Computed values

1. BaCd(CO$_3$)$_2$ (R-3): r2SCAN distance to the next valence band 0.15 eV